DFT results

InAlP₂ (P-4m2) with Si replacing 1.56% of the P atoms, i.e. 3.4×10²⁰ Si atoms per cm³, ordered alloy, periodic array of neutral dopants, at the undoped r2SCAN lattice, no spin-orbit coupling; TASK on r²SCAN geometries (remark: not checked against measurements); shift on doping of the fourth-lowest level into which the valence band edge splits (minority spin) 0.512 eV; spectral weight of the fourth-lowest level into which the valence band edge splits (minority spin) 13 %